Calculated properties

[r²SCAN+rVV10] tetragonal (P42/nmc) HfO2 with Ba on 3.12% of the cation sites and compensating vacancies on 1.56% of the O sites, clamped to the polar phase's (001) plane at +1% biaxial strain, in its own lowest orientation, one quasi-random Hf31BaO63 cell (remark: the tetragonal cell is distorted, and is tetragonal only on average): mean Bader charge on Ba atoms = 1.55 e, mean Bader charge on Hf atoms = 2.73 e, mean Bader charge on O atoms = -1.37 e
[r²SCAN+rVV10] Ba-doped tetragonal (P42/nmc) Hf₀.₅Zr₀.₅O₂ with Ba on 3.12% of cation sites and compensating vacancies on 1.56% of O sites, in-plane cell vectors of the polar phase's (111) plane scaled by -1% biaxial strain, own orientation of lowest energy, one special quasi-random Zr₁₆Hf₁₅BaO₆₃ cell (remark: the tetragonal cell is distorted, and is tetragonal only on average): mean Bader charge on Ba atoms = 1.54 e, mean Bader charge on Hf atoms = 2.72 e, mean Bader charge on Zr atoms = 2.70 e, mean Bader charge on O atoms = -1.36 e